Q: What does r2SCAN with HSE06 band edges give for an Al-site vacancy in Al2O3 (space group Pna21) (Wyckoff position 4a (0.18, 0.35, 0.2))?
A: The unpaired electrons (charge +2) is 1, the unpaired electrons (charge +1) is 0.00, the unpaired electrons (charge -2) is 1 and the unpaired electrons (charge -3) is 0.00.

Q: What does r2SCAN with HSE06 band edges give for interstitial Bi in Ag3BiO3 (space group I41) (remark: further charges may be stable)?
A: The unpaired electrons (charge +3) is 0.00, the unpaired electrons (charge +1) is 0.00, the unpaired electrons (charge 0) is 1 and the unpaired electrons (charge -1) is 0.00.

Q: What does r2SCAN with HSE06 band edges give for a Li substitutional on Cd in Ba2Cd2Cu2S5 (space group C2/m) (remark: further charges may be stable)?
A: The unpaired electrons (charge 0) is 1 and the unpaired electrons (charge -1) is 0.00.

Q: What does r2SCAN with HSE06 band edges give for a Co substitutional on Cu in Cu3SbSe3 (space group Pnma) (4c (0.21, 0.25, 0.05))?
A: The unpaired electrons (charge 0) is 2, the unpaired electrons (charge -1) is 1 and the unpaired electrons (charge -2) is 0.00.

Task: estimate the r2SCAN with HSE06 band edges result for a P substitutional on Si in monoclinic Cu2S3Si.
Answer: unpaired electrons (charge +1) 0.00, unpaired electrons (charge 0) 1 and unpaired electrons (charge -1) 0.00

Task: estimate the r2SCAN with HSE06 band edges result for a C substitutional on O in FOY (space group P21/c) (remark: further charges may be stable).
Answer: unpaired electrons (charge +4) 0.00, unpaired electrons (charge +2) 2, unpaired electrons (charge +1) 1, unpaired electrons (charge 0) 2, unpaired electrons (charge -1) 1 and unpaired electrons (charge -2) 0.00

Q: What does r2SCAN with HSE06 band edges give for Ta on W's site in BaWO4 (space group P21/c) (site 4e at 0.01 0.16 0.42) (remark: further charges may be stable)?
A: The unpaired electrons (charge +2) is 1, the unpaired electrons (charge +1) is 0.00 and the unpaired electrons (charge -1) is 0.00.

Q: What does r2SCAN with HSE06 band edges give for the O self-interstitial in Li2O4Rb2Si (space group P-1)?
A: The unpaired electrons (charge +1) is 1, the unpaired electrons (charge 0) is 0.00, the unpaired electrons (charge -1) is 1 and the unpaired electrons (charge -2) is 0.00.

Task: estimate the r2SCAN with HSE06 band edges result for Sn on Ba's site in BaSnSi3O9 (space group P-6c2) (remark: further charges may be stable).
Answer: unpaired electrons (charge 0) 0.00 and unpaired electrons (charge -1) 1

Task: estimate the r2SCAN with HSE06 band edges result for F on Se's site in beta-Ga2Se3 (space group Cc) (site 4a at 0.13 0.41 0.36).
Answer: unpaired electrons (charge +1) 0.00, unpaired electrons (charge 0) 1 and unpaired electrons (charge -1) 0.00

Q: What does r2SCAN with HSE06 band edges give for an Al substitutional on Zn in O4WZn2 (space group C2/c)?
A: The unpaired electrons (charge +1) is 0.00, the unpaired electrons (charge 0) is 1 and the unpaired electrons (charge -1) is 0.00.

Q: What does r2SCAN with HSE06 band edges give for a Zn-site vacancy in Ba2N2Zn (space group I4/mmm)?
A: The unpaired electrons (charge +3) is 1, the unpaired electrons (charge +2) is 2 and the unpaired electrons (charge +1) is 1.